[r²SCAN+D4] RhSbTe (P2_13, cubic): density = 8.83 g/cm³, energy above competing phases = -66 meV/atom; vs measured: RhSbTe (pyrite type): density = 8.96 g/cm³ (298 K, X-ray density)
[r²SCAN] lanthanum diphosphide (LaP2) (Cc, monoclinic): density = 4.78 g/cm³, energy above competing phases = -17 meV/atom, cohesive energy = 4.84 eV/atom; vs measured: density = 4.86 g/cm³ (high-temperature LaAs2 type, single crystal)
[r²SCAN+D4] SbSiTe3 (R-3, rhombohedral): density = 5.40 g/cm³, energy above competing phases = -24 meV/atom
[r²SCAN+rVV10] intermetallic BaCaMgBi2 (Cmc2_1, orthorhombic): density = 5.95 g/cm³, energy above competing phases = -49 meV/atom, cohesive energy = 3.28 eV/atom
[r²SCAN+D3] ZrOTe (P4/nmm): density = 6.56 g/cm³
[r²SCAN] Ca2Pt6Si (C2/m): density = 13.40 g/cm³, energy above competing phases = 29 meV/atom, cohesive energy = 5.67 eV/atom, states at Fermi level = 0.31 per eV per atom
[PBEsol] ordered PdIn0.5Al0.5 (P4/mmm, tetragonal): density = 9.43 g/cm³, energy above competing phases = 8 meV/atom, states at Fermi level = 0.32 per eV per atom
[r²SCAN] gallium titanium oxide Ga2TiO5 (Pnma, orthorhombic): density = 5.40 g/cm³, energy above competing phases = 178 meV/atom, cohesive energy = 5.44 eV/atom
[vdW-DF-cx] intermetallic Hg8In (I4/mmm, tetragonal): density = 12.93 g/cm³, energy above competing phases = 0 meV/atom, states at Fermi level = 0.26 per eV per atom
[r²SCAN] intermetallic SmPd2Ga (Pnma, orthorhombic): density = 9.60 g/cm³, energy above competing phases = -19 meV/atom, states at Fermi level = 0.48 per eV per atom
[r²SCAN] scandium zirconium cobalt silicide ScZrCoSi2 (C2/m, monoclinic): density = 5.25 g/cm³, energy above competing phases = -2 meV/atom, cohesive energy = 5.62 eV/atom, states at Fermi level = 0.43 per eV per atom
[r²SCAN] tantalum vanadium gallium carbide TaV3Ga2C2 (P3m1, trigonal): density = 8.29 g/cm³, energy above competing phases = 19 meV/atom, cohesive energy = 5.93 eV/atom, states at Fermi level = 0.52 per eV per atom
[r²SCAN] SrAg2O2 (I41/amd): density = 6.68 g/cm³, energy above competing phases = 49 meV/atom, cohesive energy = 3.92 eV/atom
[r²SCAN] silver antimonide Ag3Sb (Fm-3m, cubic): density = 9.36 g/cm³, energy above competing phases = 114 meV/atom, cohesive energy = 2.67 eV/atom, states at Fermi level = 0.23 per eV per atom; vs measured: Ag3Sb (dyscrasite): density = 9.74 g/cm³ (natural mineral)
[r²SCAN] Ba3Ir(CN)3 (P63/m): density = 5.26 g/cm³, energy above competing phases = -126 meV/atom, cohesive energy = 5.82 eV/atom
[r²SCAN] Sr2Ga2TaSbO10 (P2/c, monoclinic): density = 5.96 g/cm³, energy above competing phases = 0 meV/atom, cohesive energy = 5.62 eV/atom